* amorphous SiO$_{2}$ surface model (OH coverage = 4.1 nm⁻²), band of the rock of CH3 bonded to C (mixed with the C-C stretch of CH3 bonded to C; rock of CH3 bonded to N; the lower in wavenumber of 2 such; 2 modes per cell) at the reacting site after the step O-H* + O-Hf(NEtMe)3* → (O)2Hf(NEtMe)2* + HNEtMe (earlier: Hf(NEtMe)4 binds at O-H and loses NEtMe as HNEtMe), A$_{cell}$ = 1.5 nm²: r2SCAN+rVV10 (remark: not checked against measurements; one small patch, and a learned potential made the glass; the product may have lower forms) infrared band strength per cell for out-of-plane polarisation 43 km/mol
* otherwise hydrogen-saturated 2×1 germanium (001) surface, band of the antisymmetric Si-H stretch of SiH3 bonded to Ge (4 modes per cell) at the reacting site after the step Si2H6(g) → SiH3* + SiH3* (at the two atoms of one dimer (bare Ge and bare Ge)), A$_{cell}$ = 2.6 nm²: r2SCAN+rVV10 (remark: not checked against measurements; this method's intensities are noisy on Si and Ge, and weak ones by twofold or more; the product may have lower forms) infrared band strength per cell for out-of-plane polarisation 17 km/mol
* β-Si$_{3}$N$_{4}$(0001) surface terminated with 6.0 NH$_{2}$ and 6.0 NH per nm², band of the rock of NH2 bonded to Si (5 modes per cell) at the reacting site before the step N-H* + Hf(NMe2)4 → N-Hf(NMe2)3* + HNMe2, A$_{cell}$ = 1.5 nm²: rev-vdW-DF2 (remark: not checked against measurements) infrared band strength per cell for out-of-plane polarisation 3.2 km/mol
* otherwise hydrogen-saturated 2×1 silicon (001) surface, band of the antisymmetric Si-H stretch of SiH2 bonded to Cl and Si (one mode per cell) at the reacting site after the step SiH2Cl2(g) → SiH2Cl* + Cl* (at the two atoms of one dimer (bare Si and bare Si)), A$_{cell}$ = 2.4 nm²: DFT (PBEsol) (remark: not checked against measurements; the product may have lower forms) infrared band strength per cell for out-of-plane polarisation 3.0 km/mol
* AlN(10$\bar{1}$0) slab with a single H adsorbed on every top-layer N and a single NH$_{2}$ on every top-layer Al, band of the bend of NH bonded to three Al (the lower in wavenumber of 2 such; 2 modes per cell) at the reacting site before the step N-H* + HfCl4 → N-HfCl3* + HCl, A$_{cell}$ = 0.9 nm²: DFT (PBEsol) (remark: not checked against measurements) infrared band strength per cell for out-of-plane polarisation 0.5 km/mol
* amorphous Al2O3 with 7.2 OH per nm², band of the O-H stretch of OH bonded to Al (one mode per cell) at the reacting site before the step O-H* + SiMe3(NMe2) → O-SiMe3* + HNMe2, 1.1 nm² cell: DFT (PBEsol) (remark: not checked against measurements; one small patch, and a learned potential made the glass) infrared band strength per cell for out-of-plane polarisation 6.2 km/mol
* H-covered 4H-SiC(0001) with bilayer steps, band of the bend of CH bonded to three Si (2 modes per cell) at the reacting site before the step H* + H* → H2(g) (at an atom of a step's edge and the lower terrace's nearest (C-H and Si-H); with very narrow terraces), 2.6 nm² cell: r2SCAN+rVV10 (remark: not checked against measurements) infrared band strength per cell for out-of-plane polarisation 12 km/mol